V_O defect in the interface region of a-ZrO₂ on a-SiO₂, 0.3 Å into the amorphous ZrO2 from interface 1 | TASK (remark: one site in one model; shallow levels aren't counted; a lower structure may be missing) | stable charge state at the a-ZrO₂ VBM: 2 e | thermodynamically stable charge state for E_F at the a-ZrO₂ CBM: -2 e